formula  symmetry  theory  result
C8H8N2O4S2  #2  r2SCAN+rVV10  hull distance 323 meV per atom; E_coh per atom 4.73 eV atom⁻¹; calculated density 1.71 g/cm3
RbNa2CrH6  Pnnm  r²SCAN  m*h,b 24 m_e